DFT results

| formula | space group | method | bulk modulus [GPa] |
|---|---|---|---|
| Al5GaP3Sb3 | Pmm2, #25 | PET-MAD-S 1.6 (machine-learned potential) | 63 |
| Sc3Hf2ZrN6 | C2/m | PET-OMat-S (machine-learned potential) | 219 |
| Ga3PdIr2 | P4/mmm, #123 | PET-OMat-S (machine-learned potential) | 177 |
| RuMo3Ge4 | R3, #146 | PET-OMAD-S (machine-learned potential) | 192 |
| Al5Cu4Co | C2/m, #12 | GGA-PBEsol | 134 |
| Ru6V5Mg | Immm, #71 | GGA-PBEsol | 253 |
| Sn4Cu | P4/nbm, #125 | PET-OMat-S (machine-learned potential) | 45 |
| Pt2Mg3Ba2 | C2/m, #12 | MACE-MPA-0 (machine-learned potential) | 39 |
| Ca2SF2 | I4/mmm, #139 | r²SCAN | 71 |
| PdLa4PSe2 | P2/m, #10 | GGA-PBEsol | 74 |
| Ba2MgSn6 | P-3m1 | GGA-PBEsol | 42 |
| ULa3As4 | Pm-3m, #221 | SevenNet-0 (machine-learned potential) | 64 |